2×1-reconstructed clean Ge(001), neutral Pb atom on Ge's site, A = 1.28 nm² per surface cell; RPBE//r²SCAN+rVV10 (remark: r2SCAN+rVV10 missed its lab check); segregation energy from the ninth atomic layer to the top atomic layer (negative if favourable): -1.24 eV; segregation energy from the ninth atomic layer to the second atomic layer (negative if favourable): -0.51 eV; segregation energy from the ninth atomic layer to the third atomic layer (between the dimer rows) (negative if favourable): -0.31 eV; segregation energy from the ninth atomic layer to the fourth atomic layer (between the dimer rows) (negative if favourable): -0.18 eV; segregation energy from the ninth atomic layer to the sixth atomic layer (negative if favourable): -0.05 eV